DFT results

adsorbate-free Rh(111), surface Rh atom (bonded to 9 Rh, and to C of the adsorbate; 0.1 Å above the adsorbate-free surface's top heavy atom; one of 3 alike) beside the adsorbed product of the step NMe2* → NMe* + CH3* (earlier: NMe2 is adsorbed alone), adsorbed at a surface density of 1.01 × 10¹⁴ per cm² by r2SCAN+rVV10 (remark: the product may have lower forms) -> Rh-Rh bond length (min) 2.66 Å, longest Rh-Rh bond distance 2.71 Å, d(Rh–C_ads) 2.28 Å